compound & symmetry & case & method & remark & E$_{surf}$ [J/m²] & measured \\
\hline
MoGeSi & C2/m & (110) surface, 6.0 Å film & DFT-r2SCAN & doubtful: it includes the strain energy of another functional's geometry & 2.0 & - \\
orthorhombic AuCuSn$_{2}$ & Pnnm & (0 0 1) face, film 6.5 angstroms in thickness & SCAN & doubtful: it includes the strain energy of another functional's geometry & 0.9 & - \\
SnSe2 & I-42d & (110) surface, 17.8 Å film & DFT-r2SCAN & - & 0.5 & - \\
Cu2As & P4/nmm & (100) surface, 7.5 Å film & DFT-PBE & doubtful: it includes the strain energy of another functional's geometry & 0.8 & - \\
tetragonal ZrO$_{2}$ & P4$_{2}$/nmc & (1 0 0) face, film 14.3 angstroms in thickness & DFT-r2SCAN & doubtful: it includes the strain energy of another functional's geometry & 1.3 & ZrO2 (tetragonal, P42/nmc): mean surface energy = 0.9 J/m² (powder, nanostructure, surface enthalpy, nanocrystalline, area from XRD crystallite size, oxide melt solution calorimetry) \\
trigonal Al$_{6}$As$_{5}$P & P31m & (10$\bar{1}$0) face, film 6.0 angstroms in thickness & DFT-PBE & - & 0.7 & - \\
hexagonal HfMoN$_{2}$ & P$\bar{6}$m2 & (11$\bar{2}$0) face, film 4.4 angstroms in thickness & DFT-PBE & doubtful: it includes the strain energy of another functional's geometry & 2.4 & - \\
orthorhombic TaW$_{2}$Mo & Cmm2 & (0 1 0) face, film 11.3 angstroms in thickness & DFT (LDA) & doubtful: it includes the strain energy of another functional's geometry & 3.4 & - \\
orthorhombic TiMoSi$_{2}$ & Pmn2$_{1}$ & (1 0 0) face, film 4.0 angstroms in thickness & DFT-PBE & - & 1.9 & - \\
Mn3Ge & P63/mmc & (0001) surface, 4.1 Å film & SevenNet-l3i5 (machine-learned potential) & - & 1.7 & - \\
rhombohedral CoNiSi$_{4}$ & R$\bar{3}$m & (11$\bar{2}$0) face, film 5.6 angstroms in thickness & PET-OMat-S (machine-learned potential) & - & 1.5 & - \\
LaPd2As2 & I4/mmm & (100) surface, 10.6 Å film & DFT (LDA) & - & 1.3 & - \\